Calculated properties

1. reaction MoO2(acac)2(g) + 1/2 N2O(g) → Mo(s) + 7/2 CH3CHO(g) + 3 CO(g) + 1/2 N2(g), acac: acetylacetonate: rev-vdW-DF2 (remark: this method missed its lab check, putting depositions too far uphill) electronic reaction energy 5.55 eV, reaction free energy with each gas at 1 bar (200 °C) 0.68 eV, reaction free energy with each gas at 1 bar (300 °C) -0.23 eV, reaction free energy with each gas at 1 bar (400 °C) -1.13 eV
2. the reaction RuOF4(g) + 2 HCHO(g) → Ru(s) + CO2(g) + CO(g) + 4 HF(g): optB88-vdW//rev-vdW-DF2 (remark: this method missed its lab check, putting depositions too far uphill) electronic reaction energy -4.39 eV, reaction free energy with each gas at 1 bar (200 °C) -6.26 eV, reaction free energy with each gas at 1 bar (300 °C) -6.64 eV, reaction free energy with each gas at 1 bar (400 °C) -7.03 eV